{"compound": "Y3AgZn2", "space_group": "P4/mmm", "system": "(101) surface, 6.7 Å film", "method": "r2SCAN+D3(BJ)-ATM", "surface energy [J/m²]": 1.6}
{"compound": "AgBaNaSe4Sn(100) slab", "space_group": "I-4", "system": "film thickness 11.1 Å", "method": "optB88-vdW", "remark": "doubtful: it includes the strain energy of another functional's geometry", "surface energy [J/m²]": 0.4}
{"compound": "AlCa6Mg5(001) slab", "space_group": "Immm", "system": "film thickness 8.2 Å", "method": "PET-MAD-S 1.6 (machine-learned potential)", "surface energy [J/m²]": 0.6}
{"compound": "Cs3H6Ir(110) slab", "space_group": "Fm-3m", "system": "film thickness 9.5 Å", "method": "HSE06", "surface energy [J/m²]": 0.3}
{"compound": "CoNi4", "space_group": "I4/m", "system": "(110) surface, 11.6 Å film", "method": "LDA", "remark": "doubtful: it includes the strain energy of another functional's geometry", "surface energy [J/m²]": 3.1}
{"compound": "MgHg4STe4", "space_group": "I-4m2", "system": "(100) surface, 6.8 Å film", "method": "PET-OMAD-S (machine-learned potential)", "surface energy [J/m²]": 0.2}
{"compound": "HfMoAs", "space_group": "P-62m", "system": "(10-10) surface, 6.1 Å film", "method": "r2SCAN+SOC", "remark": "doubtful: it includes the strain energy of another functional's geometry", "surface energy [J/m²]": 2.1}
{"compound": "Ir2Rh", "space_group": "P-3m1", "system": "(0001) surface, 19.8 Å film", "method": "TM", "remark": "doubtful: it includes the strain energy of another functional's geometry", "surface energy [J/m²]": 2.9}
{"compound": "CdPbSTe(11-20) slab", "space_group": "R3m", "system": "film thickness 6.3 Å", "method": "r2SCAN", "surface energy [J/m²]": 0.2}
{"compound": "Pb4SnS4Se", "space_group": "Cm", "system": "(010) surface, 6.3 Å film", "method": "HSE06", "surface energy [J/m²]": 0.4}
{"compound": "InNi3(100) slab", "space_group": "I4/mmm", "system": "film thickness 3.8 Å", "method": "BEEF-vdW", "remark": "doubtful: it includes the strain energy of another functional's geometry", "surface energy [J/m²]": 1.4}
{"compound": "Co2MgNb(110) slab", "space_group": "P4/mmm", "system": "film thickness 8.6 Å", "method": "HSE06", "remark": "doubtful: it includes the strain energy of another functional's geometry", "surface energy [J/m²]": 2.0}
{"compound": "Hf3Si(100) slab", "space_group": "I4/mmm", "system": "film thickness 4.1 Å", "method": "PET-OMAD-S (machine-learned potential)", "surface energy [J/m²]": 1.4}
{"compound": "O4TiV(110) slab", "space_group": "Pmma", "system": "film thickness 5.3 Å", "method": "HSE06", "remark": "doubtful: it includes the strain energy of another functional's geometry", "surface energy [J/m²]": 1.0}
{"compound": "Sc3Ru2Au", "space_group": "P4/mmm", "system": "(101) surface, 12.3 Å film", "method": "optB88-vdW", "remark": "doubtful: it includes the strain energy of another functional's geometry", "surface energy [J/m²]": 2.2}
{"compound": "BaIrNiCu", "space_group": "R3m", "system": "(11-20) surface, 4.2 Å film", "method": "HSE06", "remark": "doubtful: it includes the strain energy of another functional's geometry", "surface energy [J/m²]": 1.1}
{"compound": "Ca2N2Sr(11-20) slab", "space_group": "P-3m1", "system": "film thickness 9.8 Å", "method": "PBEsol+D3", "remark": "doubtful: it includes the strain energy of another functional's geometry", "surface energy [J/m²]": 1.4}
{"compound": "Pb2S3Sn(100) slab", "space_group": "Imm2", "system": "film thickness 8.3 Å", "method": "r2SCAN", "surface energy [J/m²]": 0.2}
{"compound": "MgRh2(10-10) slab", "space_group": "P6_3/mmc", "system": "film thickness 4.4 Å", "method": "PET-OMAD-S (machine-learned potential)", "surface energy [J/m²]": 1.7}
{"compound": "YScSb2", "space_group": "P-3m1", "system": "(10-10) surface, 14.5 Å film", "method": "r2SCAN", "surface energy [J/m²]": 0.9}
{"compound": "In4MgPt(100) slab", "space_group": "I4/mcm", "system": "film thickness 3.4 Å", "method": "r2SCAN", "remark": "doubtful: it includes the strain energy of another functional's geometry", "surface energy [J/m²]": 0.7}
{"compound": "ordered TlBr0.8I0.2(100) slab", "space_group": "C2/m", "system": "film thickness 13.5 Å", "method": "AM05", "surface energy [J/m²]": 0.2}
{"compound": "CsBrF6", "space_group": "R-3m", "system": "(11-20) surface, 14.4 Å film", "method": "r2SCAN-L", "remark": "doubtful: it includes the strain energy of another functional's geometry", "surface energy [J/m²]": 0.1}
{"compound": "Ru4ScSn6(001) slab", "space_group": "I-42m", "system": "film thickness 14.6 Å", "method": "TM", "remark": "doubtful: it includes the strain energy of another functional's geometry", "surface energy [J/m²]": 1.7}
{"compound": "Au2RhSr8(110) slab", "space_group": "C2/m", "system": "film thickness 7.6 Å", "method": "r2SCAN+SOC", "surface energy [J/m²]": 0.5}
{"compound": "Ir3LaMg3Y2(010) slab", "space_group": "Amm2", "system": "film thickness 6.3 Å", "method": "HSE06", "remark": "doubtful: it includes the strain energy of another functional's geometry", "surface energy [J/m²]": 1.3}
{"compound": "RhIn2", "space_group": "P-62m", "system": "(10-10) surface, 19.2 Å film", "method": "PET-OMAD-S (machine-learned potential)", "surface energy [J/m²]": 1.1}
{"compound": "In2N4ScY(010) slab", "space_group": "P2_1/m", "system": "film thickness 5.0 Å", "method": "SevenNet-l3i5 (machine-learned potential)", "surface energy [J/m²]": 1.7}
{"compound": "Cu4Sc3Si2(10-10) slab", "space_group": "P-62m", "system": "film thickness 16.4 Å", "method": "HSE06", "remark": "doubtful: it includes the strain energy of another functional's geometry", "surface energy [J/m²]": 1.9}
{"compound": "CuIn5(100) slab", "space_group": "I4/mcm", "system": "film thickness 10.4 Å", "method": "PET-OMat-S (machine-learned potential)", "surface energy [J/m²]": 0.4}
{"compound": "AgSbS2", "space_group": "Pnma", "system": "(100) surface, 12.4 Å film", "method": "PET-OMAD-S (machine-learned potential)", "surface energy [J/m²]": 0.3}
{"compound": "Ag2Cu3(001) slab", "space_group": "P4/nmm", "system": "film thickness 16.4 Å", "method": "HSE06", "remark": "doubtful: it includes the strain energy of another functional's geometry", "surface energy [J/m²]": 0.8}